Calculated properties

At the r2SCAN level, a Si vacancy with added 4 H near the interface of pseudomorphic Si0.5Ge0.5 on Si(001) (3.4 Å into the Si from interface 1) (remark: one site in one model; not checked against measurements) shows a binding energy (positive if bound) relative to 4 separate atoms of interstitial H 6.8 Å into the Si (Fermi level at the VBM of Si0.5Ge0.5) of 9.07 eV, a binding energy (positive if bound) relative to 4 separate atoms of interstitial H 6.8 Å into the Si (Fermi level at mid-gap of Si0.5Ge0.5) of 8.55 eV and a binding energy (positive if bound) relative to 4 separate atoms of interstitial H 6.8 Å into the Si (Fermi level at the CBM of Si0.5Ge0.5) of 7.30 eV.